First-principles data

Formula, System, Method, Remark, Result
interstitial H in amorphous In-Zn oxide (In:Zn = 2:1), -, HSE06 (relaxed in HSE06) + transition-state theory with r2SCAN prefactors, "a learned potential made the glass; the activation energy is too high, to judge by measurements", "sample-to-sample standard deviation of the diffusion activation energy, charge +1, 100–400 °C 0.19 eV"
amorphous InGaZnO4, "O atom (bonded to 2 In, 1 Ga and 1 Zn; 3.42 Å from the defect) at an O vacancy holding one H (charge -1; as H on metal; the missing O was bonded to 1 In, 1 Ga and 1 Zn; nearest metals In at 1.8 Å, Zn at 1.9 Å, Ga at 2.1 Å, In at 2.7 Å and In at 3.5 Å)", HSE06 on r2SCAN geometries, "such values missed their lab check; a learned potential made the glass; it may ionize in a larger cell; metals trap two of the electrons, and in HSE06 such forms are almost never as stable as charge +1", ¹⁷O quadrupole coupling constant (C_Q) 2.95 MHz
pristine C54 TiSi2(001), "surface Ti atom (bonded to 8 Si, and to Cl of the adsorbate; 0.1 Å above the adsorbate-free surface's top heavy atom) beside intact adsorbed AlMe2Cl, areal coverage of 0.64 per square nanometer", PBEsol ΔSCF on r2SCAN+rVV10 geometries, "its lab check passed, but had no case like this; the thin slab distorts; the surface is metastable, as it has a lower form; its calibration, in a metal, may not carry over; at best metastable, as a reacted form is lower", Fermi-referenced Ti 2p3/2 XPS binding energy calibrated to a single measured peak 454.04 eV
the reaction PH2* → PH* + H* on Si-terminated Mo3Si(110), -, optB88-vdW//rev-vdW-DF2, the same calculation in rev-vdW-DF2 missed its lab check, "intrinsic activation energy of the surface step, from the adsorbed reactant 0.30 eV"